Simulation summary

Formula & Symmetry & Theory & Result \\
\hline
Ru$_4$ZnGa$_2$Sn & #123 & r2SCAN+rVV10 & density ρ 10.73 g/cm³; formation energy ΔE$_{cp}$ relative to the most competing phases 66 meV/atom; atomisation energy per atom 4.92 eV atom⁻¹; DOS at the Fermi level 0.82 per eV per atom \\
Ba2V2O5 & P4/mmm & DFT (r2SCAN) & density ρ 6.04 g/cm³; formation energy ΔE$_{cp}$ relative to the most competing phases 90 meV/atom; atomisation energy per atom 5.84 eV atom⁻¹; DOS at the Fermi level 0.45 per eV per atom \\
Hf3TaNi4InSn3 & P-4m2 & DFT (r2SCAN) & density ρ 10.70 g/cm³; formation energy ΔE$_{cp}$ relative to the most competing phases 34 meV/atom; atomisation energy per atom 5.35 eV atom⁻¹ \\
Cs$_2$CaSiO$_4$ & #29 & DFT (r2SCAN) & density ρ 4.24 g/cm³; atomisation energy per atom 5.11 eV atom⁻¹ \\